Simulation summary

HSE06 ΔSCF on r²SCAN+rVV10 geometries predicts that a C atom (in C4H13N2Si; bonded to 3 H and N; one of 4 alike) of reacted SiH(NMe2)3 (split into C4H13N2Si (on O) and C2H6N (on Si)) on dehydrated amorphous SiO₂ with strained, exposed Si sites and 1.4 free OH/nm² (surface concentration Γ = 0.69 nm⁻²) (remark: its lab check passed, but had no case like this; one small patch, and a learned potential made the glass; the surface is metastable, as it has a lower form; other products may be lower) has a binding energy E_b of the carbon 1s level with respect to the vacuum level of the surface without adsorbates (calibrated to one measured line) of 291.35 eV.